Q: What does r2SCAN+rVV10 shifted to the HSE06 gap give for CuScSrTe3 [P2_1/m, #11]?
A: The refractive index at long wavelengths is 2.96, the electronic permittivity is 8.73, the refractive index at 589 nm is 3.75, the birefringence at long wavelengths is 0.224, the birefringence at 589 nm is 0.981 and the onset of direct absorption at 1 per μm is 1.40 eV.

Task: estimate the r2SCAN result for BaSrNi4Ge2 [P-6m2].
Answer: nearest neighbours (Ni–Ge) 2.40 Å, nearest neighbours (Sr–Ni) 2.95 Å and nearest neighbours (Ba–Ni) 3.11 Å

Task: estimate the r2SCAN result for AlPtTa [I4mm, #107].
Answer: mean Bader basin volume (Ta) 17.2 Å³, mean Bader basin volume (Pt) 21.7 Å³ and mean Bader basin volume (Al) 7.6 Å³

Q: What does HSE06 give for CaV2(HPO4)(PO4)2 [P21/c]?
A: The sizes of the largest moments within atomic spheres (V) is 1.56 μB.

Q: What does r2SCAN give for HfMn2Si2 [I4/mmm, #139]?
A: The mean Bader charge (Hf) is 1.67 e, the mean Bader charge (Mn) is 0.13 e and the mean Bader charge (Si) is -0.96 e.

Q: What does r2SCAN give for Ni12VZn3 [P4/mmm, #123]?
A: The mean Bader charge (V) is 1.17 e, the mean Bader charge (Ni) is -0.18 e and the mean Bader charge (Zn) is 0.31 e.

Task: estimate the r2SCAN result for CaGaInSr [F-43m, #216].
Answer: wavelength (dip in reflectance) 520 nm and reflectance (dip in reflectance) 48 %

Task: estimate the r2SCAN result for HfCu2Zn [Fm-3m].
Answer: states at the Fermi level 0.31 per eV per atom

Task: estimate the r2SCAN+rVV10 result for AsInSi [Imm2, #44].
Answer: theoretical least direct gap slope with log volume -6.24 eV and hydrostatic bulk modulus 68.5 GPa

Task: estimate the r2SCAN+rVV10 result for MnS2 (manganese disulfide) [Pmn2_1, #31].
Answer: electron mass (along a) 0.54 m_e, electron mass (along b) 2.7 m_e and electron mass (along c) 5.8 m_e

Task: estimate the HSE06 result for BaTbAgTe3 [Cmcm] (remark: 4f levels left out).
Answer: theoretical band gap 1.31 eV

Task: estimate the r2SCAN+rVV10 result for Se3Te4Y8Zn [R-3m, #166] (remark: metallic, and in good metals electrons carry most of the heat).
Answer: bulk over shear modulus 1.77, longitudinal sound speed 4.50 km/s, transverse sound speed 2.55 km/s, mean sound speed 2.84 km/s, Debye temperature 283 K and minimum lattice thermal conductivity 0.60 W/(m K)

Task: estimate the r2SCAN result for RbSbF6 (rubidium hexafluoroantimonate) [R-3, #148].
Answer: electrons per atom (filled shells, F 2p) 5.6 and band centre from the valence band top (filled shells, F 2p) -1.16 eV

Q: What does r2SCAN shifted to the HSE06 gap give for K4Ta2O7 [C2/m]?
A: The refractive index at 589 nm (at 41° from c) is 1.64, the refractive index at 589 nm (along b) is 1.71 and the refractive index at 589 nm (at 31° from a) is 1.71.

Task: estimate the r2SCAN result for AlAu3CaIn [C2/c, #15].
Answer: unscreened plasma energy of free electrons 4.37 eV, least unscreened plasma energy over polarisations 3.03 eV, lowest plasmon 10.36 eV, plasmonic quality −ε1/ε2 at 633 nm 0.83, sunlight absorbed by an opaque piece 28 % and daylight through a 10 nm film 24 %

Q: What does r2SCAN give for OPdSc2 [C2/m, #12]?
A: The wavelength (dip in reflectance) is 420 nm and the reflectance (dip in reflectance) is 27 %.

Task: estimate the r2SCAN+rVV10 result for AgSr2Te3 [Cmcm, #63].
Answer: formation energy -1.26 eV per atom

Task: estimate the r2SCAN shifted to the HSE06 gap result for CeCs2La2O6 [C2/m, #12].
Answer: onset of direct absorption at 1 per μm 4.50 eV, theoretical onset above band gap 0.21 eV, onset of direct absorption at 10 per μm 4.68 eV, direct absorption at 589 nm 0.00 per μm and efficiency of an ideal solar cell 0.5 μm thick by direct absorption 0.0 %

Task: estimate the r2SCAN+U result for CoO12V5 [P1, #1].
Answer: elastic constant (C45) -3.5 GPa, elastic constant (C46) -4.8 GPa and elastic constant (C56) -0.6 GPa

Q: What does r2SCAN give for CrNi2Pt9 [P4/mmm, #123]?
A: The mean Bader basin volume (Cr) is 9.3 Å³, the mean Bader basin volume (Ni) is 9.9 Å³ and the mean Bader basin volume (Pt) is 16.0 Å³.

Q: What does r2SCAN give for CaAu6Al [P4/mmm]?
A: The mean Bader charge (Ca) is 1.49 e, the mean Bader charge (Au) is -0.59 e and the mean Bader charge (Al) is 2.07 e.

Task: estimate the r2SCAN+rVV10 result for SeSn2Te2 [R-3m, #166].
Answer: mean Bader charge (Sn) 0.85 e, mean Bader charge (Te) -0.46 e and mean Bader charge (Se) -0.79 e

Q: What does r2SCAN give for Al2Ir2NiTi2V [P-4m2, #115]?
A: The cohesive energy with spin-orbit coupling is 5.68 eV/atom.

Q: What does GW (G0W0 from r2SCAN) give for Y3AlO6 [Cmc21]?
A: The theoretical least direct gap is 6.88 eV, the quasiparticle weight at valence top is 0.78, the quasiparticle weight at conduction bottom is 0.84, the theoretical band gap with spin-orbit coupling is 6.74 eV and the theoretical least direct gap with spin-orbit coupling is 6.88 eV.